{"formula": "Y₂ScN₃", "sg": "Immm", "case": "(010)-oriented surface, 9.5 Å thick layer", "xc": "HSE", "E_surf [J/m^2]": 1.1}
{"formula": "Y3Sc2", "sg": "R-3m", "xc": "WC", "electronic density of states near the Fermi level (within about 0.2 eV) [states/eV per atom]": 1.640}